## antiferrodistortive O3SrTi, Mo on the Ti site (Mo(Ti)), charge 0, spin 1, about C4h symmetry, nucleus: Mo with 6 O at 1.96 to 2.02 Å, part of the defect and with the most spin
DD-PBE0 on HSE06 geometries results
remark: not checked against measurements; some of the distortion may be the host's own
quadrupole coupling eQVzz/h of ⁹⁵Mo: 2.89 MHz